First-principles data

With TASK, we obtain for cubic LiHfPtGa (F-43m, cubic) a conduction-band effective mass of 1.49 m_0. With HSE, we obtain for orthorhombic CdTa2O6 (Imm2, orthorhombic) (remark: doubtful) a conduction-band effective mass of 0.79 m_0. Calculations on hexagonal LiTiNO (P-6m2, hexagonal) with r²SCAN (remark: doubtful) yield a conduction-band effective mass of 0.70 m_0. With mBJ, we obtain for monoclinic SrPbMgO2ICl (Cm, monoclinic) a conduction-band effective mass of 0.83 m_0. Calculations on monoclinic Au2Ga2SeS3 (Cm, monoclinic) with r²SCAN yield a conduction-band effective mass of 0.75 m_0. With r²SCAN, we obtain for Cs2CoClF5 (I4mm) (remark: doubtful: the run may have ended in a false, metastable or unconverged electronic or spin state) a conduction-band effective mass of 5.90 m_0. Calculations on trigonal Ag4In3GaO8 (P-3m1, trigonal) with GGA-PBEsol yield a conduction-band effective mass of 0.30 m_0. With r²SCAN, we obtain for monoclinic Cu2CdSiS3Se (Cm, monoclinic) a conduction-band effective mass of 0.19 m_0. Calculations on orthorhombic MgSiAs2 (Pna21, orthorhombic) with r2SCAN+D3(BJ) yield a conduction-band effective mass of 0.39 m_0. With HLE17, we obtain for orthorhombic B3N2As (C222, orthorhombic) a conduction-band effective mass of 0.38 m_0. With r²SCAN, we obtain for orthorhombic Mg5HgO6 (Amm2, orthorhombic) a conduction-band effective mass of 0.36 m_0. Calculations on rhombohedral AlGa3Sb3P (R3m, rhombohedral) with HSE yield a conduction-band effective mass of 0.16 m_0. Calculations on tetragonal Cs2Sr2BiAs (P4mm, tetragonal) with GGA-PBEsol yield a conduction-band effective mass of 0.18 m_0. Calculations on rhombohedral RbK4AuBi2 (R-3m, rhombohedral) with GGA-PBEsol yield a conduction-band effective mass of 0.13 m_0. With GGA-PBEsol, we obtain for Cs2Rb2BeAsP (R3m) a conduction-band effective mass of 0.27 m_0. With vdW-DF3-opt2, we obtain for hexagonal MgZnI2 (P63/mmc, hexagonal) a conduction-band effective mass of 0.48 m_0. Calculations on trigonal ZrSn3S4Se4 (P3m1, trigonal) with rVV10 yield a conduction-band effective mass of 0.59 m_0. Calculations on rhombohedral LaFClI (R3m, rhombohedral) with PBEsol+D3 yield a conduction-band effective mass of 1.52 m_0. With GGA-PBEsol, we obtain for Li2CdSnS3Se (Cm) a conduction-band effective mass of 0.22 m_0. Calculations on monoclinic RbFeTe2 (C2/c, monoclinic) with GAM yield a conduction-band effective mass of 2.02 m_0. Calculations on hexagonal TiSn2C3 (P63mc, hexagonal) with GLLB-SC yield a conduction-band effective mass of 0.78 m_0. Calculations on orthorhombic LaGaSe2 (Pmn21, orthorhombic) with GGA-PBEsol (remark: doubtful) yield a conduction-band effective mass of 0.53 m_0. With MS1, we obtain for SrGeS2 (Pm) a conduction-band effective mass of 0.53 m_0. Calculations on rhombohedral CdMn2TiO6 (R3, rhombohedral) with OFR2 (remark: doubtful) yield a conduction-band effective mass of 2.94 m_0. With TPSS, we obtain for MgAs2O6 (P-31m) a conduction-band effective mass of 0.35 m_0. Calculations on tetragonal Ti2N2O (I4/mmm, tetragonal) with r²SCAN (remark: doubtful) yield a conduction-band effective mass of 0.31 m_0. With BEEF-vdW, we obtain for orthorhombic Ga4AlP4As (Imm2, orthorhombic) a conduction-band effective mass of 0.12 m_0. With mTASK, we obtain for rhombohedral CaSnSe2 (R-3m, rhombohedral) a conduction-band effective mass of 0.30 m_0. With LDA, we obtain for tetragonal CsMg4Bi3 (P4/mmm, tetragonal) a conduction-band effective mass of 0.30 m_0. With r2SCAN+D3(BJ), we obtain for C2BrNO (P-1) a conduction-band effective mass of 3.29 m_0. Calculations on orthorhombic In2SeBr2Cl2 (Fmmm, orthorhombic) with SCAN+rVV10 yield a conduction-band effective mass of 0.62 m_0. Calculations on tetragonal Li2RaSnSe4 (I-42m, tetragonal) with mBEEF yield a conduction-band effective mass of 0.56 m_0.